Computed values

Ni2FeS4 (#227) was studied in r2SCAN, where its net magnetic moment μ equals 0.3 μB per atom.
CuZn2IrO6 (P21/c) was studied in r2SCAN+U, where its net magnetic moment μ equals 0.0 μB per atom.
Within r2SCAN+rVV10, CuC10N4H4S4Cl2 (#2) is found to have a net magnetic moment μ of 0.0 μB per atom.
Within r2SCAN, LaNiRh4Sn2 (#166) is found to have a net magnetic moment μ of 0.0 μB per atom.
Within r2SCAN+U, BaMg30CoO32 (#123) is found to have a net magnetic moment μ of 0.0 μB per atom.
Within r2SCAN, Co3Sn2 (#166) is found to have a net magnetic moment μ of 0.9 μB per atom.
Within r2SCAN+U, Pb2CoNpO8 (Cmmm) is found to have a net magnetic moment μ of 0.0 μB per atom.
RhH2F6 (#15) was studied in r2SCAN+rVV10, where its net magnetic moment μ equals 0.1 μB per atom.
Na2TaVSe4 (#187) was studied in r2SCAN, where its net magnetic moment μ equals 0.0 μB per atom.
Within r2SCAN, MnRh5 (Amm2) is found to have a net magnetic moment μ of 0.0 μB per atom.
Within r2SCAN, HfFePt2 (#123) is found to have a net magnetic moment μ of 0.5 μB per atom.
La5Sn3 (P63/mcm) was studied in r2SCAN, where its net magnetic moment μ equals 0.4 μB per atom.